an isolated pair of neutral Ge and Nb atoms, lowest electronic state found, classical scattering by the repulsive part of the potential, Nb striking Ge at rest, by laboratory energy; scalar-relativistic r2SCAN (remark: not checked against measurements); elastic stopping cross section at 228 eV: 490 eV Å²; elastic stopping cross section at 684 eV: 910 eV Å²; elastic stopping cross section at 2279 eV: 1630 eV Å²; elastic stopping cross section at 6838 eV: 2640 eV Å²